Crystal; Symmetry; System; Method; Remark; Electron affinity [eV]; measured
Al₂CS; No. 160; (11-20) face, 10.4 Å film; r²SCAN; -; 3.59; -
In₂SeS; No. 8; 2D sheet, 1 layer; PBE+D3(BJ); doubtful; 4.40; -
Ga₂AlAs₃; No. 156; (11-20) face, 4.0 Å film; r2SCAN+D3(BJ); -; 3.65; -
MgO; No. 225; (110) face, 14.9 Å film; r²SCAN; -; 2.14; MgO (Fm-3m): electron affinity = 0.85 eV
CaAsTe₃; No. 148; 2D sheet, 2 layers; HSE06@PBE; -; 4.49; -
NiAs-type MgTe; No. 194; (10-10) face, 14.5 Å film; PBE+D4; -; 4.37; -
Cd₃SSeTe; No. 8; (010) face, 8.8 Å film; PBE; -; 4.21; -
lautite (CuAsS); No. 62; (100) face, 22.3 Å film; r²SCAN; -; 4.22; -
gamma-SnF2; P41212; (001) surface, 6.1 Å film; r²SCAN; -; 2.79; -
In₂TeSe; No. 186; 2D sheet, 2 layers; LDA+SOC; doubtful; 4.63; -
SnGeTe₂; -; 2D sheet; HSE06; doubtful; 3.06; -
BaZnAsF; No. 129; (100) face, 4.2 Å film; LDA; -; 3.18; -